DFT (r2SCAN) gives Ag2MgF8 [P4/mcc, tetragonal] a formation enthalpy of -1.9 eV/atom.
r2SCAN+rVV10 predicts that PbBi4Sb4Se [I4, tetragonal] has a bulk modulus B of 41 GPa.
DFT (r2SCAN) predicts that Sr2Nd4Y2Bi4O6Te [I4/mmm, tetragonal] has a spectral width of the transparent region above the lowest plasmon frequency of 0.61 eV, a width of the spectral range with hyperbolic behavior of 1.70 eV, a C* (CIE L*C*h) of 38, a lightness index L* of 49, a red–green coordinate a* of 36 and a b* of -11.
r2SCAN, of the electrons alone, at long wavelengths gives Ba2WO5 [Pca21, orthorhombic] an optical anisotropy Δn of 0.092 and an index of refraction of 1.900.